DFT results

[RPBE//rev-vdW-DF2] surface reaction SiH₂Cl₂* → SiHCl₂* + H* on silicon-terminated tetragonal WSi₂(112) precovered with 4.0 N(CH₃)₂/nm², supercell area of 1.24 nm² (remark: the barrier may be too high, as the path starts above the reactants' lowest state; the reactant is unbound in this method, so this means little): energy barrier for the surface reaction from the adsorbed initial state = 1.83 eV
[r2SCAN+rVV10//rev-vdW-DF2] conversion of Ru(cyclo[CH₂CHCHCHCHCH])* to Ru* and cyclo[CH₂CHCHCHCHCH]* on RuAl(110) with both Al and Ru in the terminating layer (remark: the same calculation in rev-vdW-DF2 missed its lab check; an adsorbate's ring lies on the surface, and has nearly left its metal; DFT didn't follow the whole path; the slab's lower magnetic state isn't used; further bonds break past the saddle): energy barrier for the surface reaction from the adsorbed initial state = 1.30 eV
[RPBE//rev-vdW-DF2] reaction Ru(C2H5)Cp(CO)2* → Ru(cyclo[CCHCHCHCH])(C2H5)(CO)2* + H* on Ru(10-15) precovered with 11.8 H per nm², supercell area of 1.69 nm² (remark: only an estimate, as no saddle converged; the reactant is unbound in this method, so this means little): energy barrier for the surface reaction from the adsorbed initial state = 0.72 eV
[r2SCAN+rVV10//rev-vdW-DF2] the reaction SiH3Cl* → SiH3* + Cl* on Si-terminated C54-TiSi2(111) precovered with 3.7 N(CH3)2 per nm², 1.36 nm² cell (remark: the same calculation in rev-vdW-DF2 missed its lab check on clean surfaces' barriers; an adsorbed state may be short-lived; it may split as it lands; the layer rearranges into a higher form than its reference, and a lower one may exist): energy barrier for the surface reaction from the adsorbed initial state = 0.79 eV
[r2SCAN+rVV10//rev-vdW-DF2] surface reaction HCOOH_ads → HCO_ads + OH_ads on Mo(110) with an I precoverage of 5.3 × 10¹⁴ atoms/cm², supercell area of 1.12 nm² (remark: the same calculation in rev-vdW-DF2 missed its lab check on clean surfaces' barriers; the layer rearranges into a higher form than its reference, and a lower one may exist): energy barrier for the surface reaction from the adsorbed initial state = 0.30 eV, reverse activation energy relative to the separately adsorbed products = 1.65 eV, transition-state energy relative to that on the clean surface, both referenced to the gas phase = 0.87 eV
[r2SCAN+rVV10//rev-vdW-DF2] SiHCl₃(ads) → SiHCl₂(ads) + Cl(ads) on NbSi₂(101̄2) (Si termination, F precoverage 11.7 nm⁻²), supercell area of 1.53 nm² (remark: the same calculation in rev-vdW-DF2 missed its lab check on clean surfaces' barriers; the surface itself rearranges; the layer rearranges into a lower form than its reference; the layer has a lower arrangement that the search missed; the barrier may be too high, as the path starts above the reactants' lowest state; counts from the reactant's rearranged layer; the top may be too high, as its layer is in a higher form than the reactant's; may include a further rebuilding of the surface): energy barrier for the surface reaction from the adsorbed initial state = 1.71 eV
[optB88-vdW//rev-vdW-DF2] Ir(CO)* → Ir* + CO* on the Ir(100) surface (remark: the same calculation in rev-vdW-DF2 missed its lab check): energy barrier for the surface reaction from the adsorbed initial state = 0.49 eV
[optB88-vdW//rev-vdW-DF2] SiCl₄* → SiCl₃* + Cl* on Si-terminated TaSi₂(101̄2) with 7.9 Cl nm⁻² preadsorbed, supercell area of 1.53 nm² (remark: the same calculation in rev-vdW-DF2 missed its lab check on clean surfaces' barriers; the surface itself rearranges; the layer rearranges into a lower form than its reference; the layer has a lower arrangement that the search missed; the barrier may be too high, as the path starts above the reactants' lowest state; counts from the reactant's rearranged layer; the top may be too high, as its layer is in a higher form than the reactant's; may include a further rebuilding of the surface; DFT didn't follow the whole path): energy barrier for the surface reaction from the adsorbed initial state = 2.18 eV
[optB88-vdW//rev-vdW-DF2] Cl loss from MoOCl₄* to form MoOCl₃* and Cl* on the Si-terminated (112) facet of tetragonal-phase MoSi₂ already carrying 16.9 Si adatoms per nm², supercell area of 1.24 nm² (remark: the same calculation in rev-vdW-DF2 missed its lab check on clean surfaces' barriers; the surface itself rearranges; the layer rearranges into a lower form than its reference; the layer has a lower arrangement that the search missed; the barrier may be too high, as the path starts above the reactants' lowest state; the saddle has no imaginary mode on a rigid slab; counts from the reactant's rearranged layer; the saddle is mainly another motion than the bond's breaking): energy barrier for the surface reaction from the adsorbed initial state = 0.27 eV
[RPBE//rev-vdW-DF2] decomposition of surface-bound AlH₂(CH₂CHCH₂) to surface-bound AlH₂ and CH₂CHCH₂ on aluminum-terminated Ni₂Al₃(101̄1) (remark: the barrier may be too low, as DFT didn't follow the whole path): energy barrier for the surface reaction from the adsorbed initial state = 0.39 eV, transition-state energy referenced to the vapor-phase reactant = -1.39 eV
[RPBE//rev-vdW-DF2] step Mo((CH₃)₃CN)2(NH₂)* -> Mo((CH₃)₃CN)2* + NH₂* on the Mo/N-terminated β-Mo₂N(001) slab (remark: the program warned about an electronic state): energy barrier for the surface reaction from the adsorbed initial state = 0.48 eV
[r2SCAN+rVV10//rev-vdW-DF2] reaction Rh(CH2CHCHCH2)(Cp)* → Rh(CH2CHCCH2)(Cp)* + H* on Rh(111) precovered with 5.7 NH per nm², supercell area of 1.57 nm² (remark: the same calculation in rev-vdW-DF2 missed its lab check on clean surfaces' barriers; an adsorbate's ring lies on the surface, and has nearly left its metal; an adsorbed state may be short-lived; the slab's lower magnetic state isn't used): energy barrier for the surface reaction from the adsorbed initial state = 1.23 eV
[r2SCAN+rVV10//rev-vdW-DF2] reaction Co(iPr-dad)2* → Co(CH3CH(CH3)NCHCNCH(CH3)CH3)(iPr-dad)* + H* on Si-terminated CoSi2(111) precovered with 6.1 Co per nm², 1.49 nm² cell, iPr-dad: 1,4-diisopropyl-1,4-diazabutadiene (remark: the same calculation in rev-vdW-DF2 missed its lab check on clean surfaces' barriers; may include the slab's own magnetism): energy barrier for the surface reaction from the adsorbed initial state = 0.22 eV, transition-state energy referenced to the vapor-phase reactant = -3.03 eV
[RPBE//rev-vdW-DF2] the reaction HCOO* → HCO* + O* on Pt(111): energy barrier for the surface reaction from the adsorbed initial state = 1.79 eV
[rev-vdW-DF2] H atom transfer from adsorbed CH₃C(CH₂)OH to the Al-terminated NiAl(100) surface, leaving CH₃C(CH)OH* (remark: this method missed its lab check; further bonds break past the saddle): energy barrier for the surface reaction from the adsorbed initial state = 1.45 eV, transition-state energy referenced to the vapor-phase reactant = -0.84 eV
[RPBE//rev-vdW-DF2] the reaction AlH(CH3)2* → Al(CH3)2* + H* on Al-terminated γ-TiAl(110) precovered with 17.5 Al per nm², 1.37 nm² cell (remark: an adsorbed state may be short-lived): energy barrier for the surface reaction from the adsorbed initial state = 0.55 eV, reverse activation energy relative to the separately adsorbed products = 0.24 eV